DFT results

MgSc2GeO6 (R3), neutral Mg antisite on the Sc site (site 1 of 2), 40-atom supercell, referenced to the pure elements; DFT-PBEsol; defect formation enthalpy ΔHf 4.73 eV
BaOsBiO6 (P312), neutral O vacancy, 27-atom cell, from the pure elements; DFT-PBEsol; defect formation enthalpy ΔHf 2.16 eV
intermetallic Ta2NbMoCo12 (C2), neutral Ta vacancy defect, 32-atom supercell, referenced to the pure elements; DFT-r2SCAN; defect formation enthalpy ΔHf 2.56 eV
hafnium nitride (HfN) (P63/mmc), neutral Hf vacancy defect, 36-atom supercell, Hf-rich conditions; DFT-PBEsol; defect formation enthalpy ΔHf 4.07 eV
AlGeTe3, neutral Al vacancy in a sheet, 40-atom cell, from the pure elements; mBEEF (remark: doubtful: it includes the strain energy of another functional's geometry); defect formation enthalpy ΔHf 3.56 eV
scandium ruthenium rhodium boride (ScRuRh2B) (P4/mmm), neutral Ru vacancy defect, 30-atom supercell, referenced to the pure elements; DFT-PBEsol; defect formation enthalpy ΔHf 0.79 eV
Ti2CN (P-1), neutral N antisite on the C site (site 1 of 2), 24-atom supercell, referenced to the pure elements; BEEF-vdW (remark: doubtful: it includes the strain energy of another functional's geometry); defect formation enthalpy ΔHf -1.53 eV
Cd2HgS2Se (I-4m2), neutral Hg antisite on the Cd site, 30-atom supercell, referenced to the pure elements; PET-MAD-S 1.6 (machine-learned potential); defect formation enthalpy ΔHf 1.11 eV
Rb2MgCdF6 (Fm-3m), neutral F interstitial, 30-atom cell, from the pure elements; SevenNet-0 (machine-learned potential); defect formation enthalpy ΔHf 0.56 eV
hafnium zirconium nickel silicide (Hf2ZrNi4Si4) (C2/m), neutral Ni vacancy defect, 33-atom supercell, referenced to the pure elements; DFT-HSE06 (remark: doubtful: it includes the strain energy of another functional's geometry); defect formation enthalpy ΔHf 2.29 eV
intermetallic RhCo2Ni3Al6 (P4/mmm), neutral Ni vacancy defect (site 1 of 2), 48-atom supercell, referenced to the pure elements; DFT-PBEsol; defect formation enthalpy ΔHf 1.23 eV
BaMnS2O8 (R-3), neutral Cu interstitial, 36-atom supercell, referenced to the pure elements; DFT-PBEsol; defect formation enthalpy ΔHf 4.25 eV
CdHg3S2Te2 (R3m), neutral Cd vacancy defect, 32-atom supercell, referenced to the pure elements; PET-OMat-S (machine-learned potential); defect formation enthalpy ΔHf 1.75 eV
intermetallic La2Pd2In (P4/mbm), neutral Pd antisite on the In site, 30-atom supercell, referenced to the pure elements; DFT-HSE06 (remark: doubtful: it includes the strain energy of another functional's geometry); defect formation enthalpy ΔHf 0.24 eV
InGa3Se3S (R3m), neutral Ga vacancy defect (next to 1 In and 3 Se), 32-atom supercell, referenced to the pure elements; PET-OMat-S+D3(BJ) (machine-learned potential); defect formation enthalpy ΔHf 2.00 eV
intermetallic Hf12ZrAl3 (P4/mmm), neutral Al antisite on the Hf site (site 4 of 5), 32-atom supercell, referenced to the pure elements; DFT-r2SCAN; defect formation enthalpy ΔHf -0.62 eV
intermetallic Ca3CoIn3Sn2 (P-62m), neutral Sn antisite on the Ca site, 27-atom supercell, referenced to the pure elements; DFT-HSE06 (remark: doubtful: it includes the strain energy of another functional's geometry); defect formation enthalpy ΔHf 0.93 eV
intermetallic Ba3Ga5 (P63/mmc), neutral Ba vacancy defect (18-fold site), 32-atom supercell, Ga-rich conditions; DFT-HSE06 (remark: doubtful: it includes the strain energy of another functional's geometry); defect formation enthalpy ΔHf 0.03 eV
intermetallic Mg14YMn (P-6m2), neutral Mg vacancy defect (next to 10 Mg and 2 Y), 32-atom supercell, referenced to the pure elements; BEEF-vdW (remark: doubtful: it includes the strain energy of another functional's geometry); defect formation enthalpy ΔHf 0.83 eV
langasite-type Ba3Fe3Si2TaO14, neutral Fe self-interstitial, 46-atom supercell, referenced to the pure elements; DFT-r2SCAN (remark: not the ground state; doubtful); defect formation enthalpy ΔHf 1.32 eV
ThCdNAs (R-3m), neutral Cd vacancy defect, 32-atom supercell, referenced to the pure elements; r²SCAN+rVV10; defect formation enthalpy ΔHf 1.61 eV
Sn3Ge3STe5 (P1), neutral Sn vacancy defect (next to 6 Te), 24-atom supercell, referenced to the pure elements; DFT-HSE06 (remark: doubtful: it includes the strain energy of another functional's geometry); defect formation enthalpy ΔHf 0.34 eV
intermetallic MgWPd6 (P4/mmm), neutral Mg vacancy defect, 32-atom supercell, referenced to the pure elements; DFT-r2SCAN; defect formation enthalpy ΔHf 2.83 eV
NbZn2Ga (P4/mmm), neutral Zn-on-Nb antisite, 32-atom cell, from the pure elements; DFT-HSE06 (remark: doubtful: it includes the strain energy of another functional's geometry); defect formation enthalpy ΔHf 2.66 eV